Calculated properties

Calculations on the reaction Ni(Me-amd)2* → Ni(CH3NC(CH3)NCH2)(Me-amd)* + H* on Al/Ni-terminated NiAl(110) precovered with 7.3 CH3 per nm² (1.64 nm² cell, Me-amd: N,N'-dimethylacetamidinate) with rev-vdW-DF2 (remark: this method missed its lab check on clean surfaces' barriers; the barrier may be far too high, as the path may not begin at the reactant's lowest pose; the surface itself rearranges; the layer rearranges into a higher form than its reference, and a lower one may exist) yield an energy of the transition state relative to the gas-phase reactant of 0.39 eV.
With HSE06 on r2SCAN geometries, we obtain for an In atom (bonded to 5 O; 3.19 Å from the defect) at an O vacancy holding one H (charge +1; as H on metal; the missing O was bonded to 2 In and 1 Ga; nearest metals In at 1.8 Å, In at 2.2 Å, Ga at 2.8 Å, In at 3.2 Å and In at 3.6 Å) in a-In–Ga–Zn–O with cation ratio In:Ga:Zn = 10:1:1 (remark: such values missed their lab check, which had only other elements; a learned potential made the glass) a quadrupole coupling C_Q of ¹¹⁵In of -310 MHz.